DFT results

Al3InAs2Sb2 (Fmm2, orthorhombic) by r2SCAN+D3(BJ) (remark: doubtful: it includes the strain energy of another functional's geometry) → energy of mixing from In2AsSb and Al2AsSb in the P-4m2 structure 2.206 meV/atom
AlInAsSb (Pmm2, orthorhombic) by DFT-PBEsol → energy of mixing from In2AsSb and Al2AsSb in the P-4m2 structure 9.646 meV/atom